HISS gives an Al vacancy in the interfacial region of pseudomorphic Al0.5Ga0.5N on GaN(0001) (1.0 Å into the Al0.5Ga0.5N from interface 2, the N face, (000-1), of GaN against Al0.5Ga0.5N, at a site bonded to 4 N) (remark: one site in one model; shallow levels aren't counted; the defect moves or rebonds away from this site; a broken-symmetry spin state) a stable charge state at the VBM of GaN of 4 e and a charge state with the lowest formation energy for EF at the CBM of GaN of -3 e.